- Pb₂H₂Cl₄ (space group P2₁/c, no. 14): B3PW91 theoretical band gap 1.9 eV
- intermetallic SnPd₄In (space group Cmmm, no. 65): DFT (PBEsol) theoretical band gap 0.0 eV
- Si₂H₇NS (space group Cc, no. 9): hybrid DFT (HSE06) theoretical band gap 4.0 eV
- intermetallic CrFe₆Ni₇ (space group P4/mmm, no. 123), at 1.5 GPa: DFT (PBEsol) theoretical band gap 0.0 eV
- Sc2TaFe (space group Imm2): DFT-LDA theoretical band gap 0.0 eV
- intermetallic V₅Ga₄ (space group I4/mmm, no. 139), +1.5% biaxial strain in the (001) plane: DFT (PBEsol) theoretical band gap 0.0 eV
- LaPdPtGe2 (space group C2): r2SCAN+SOC theoretical band gap 0.0 eV
- Ga₃BP₄ (space group I4̄2m, no. 121), at 6 GPa: GLLB-SC theoretical band gap 1.8 eV
- Sn2AsTeSe3 (space group C2), on the lattice of Sn2SbTeSe3: DFT (r2SCAN) theoretical band gap 0.0 eV
- B₃Al₄As₆Sb (space group Imm2, no. 44): hybrid DFT (HSE06) theoretical band gap 0.6 eV
- Co₄GeSi (space group P4/mmm, no. 123): PBEsol+DMFT theoretical band gap 0.0 eV
- In₄Ga₃P₃As₄ (space group R3m, no. 160): MS1 theoretical band gap 0.2 eV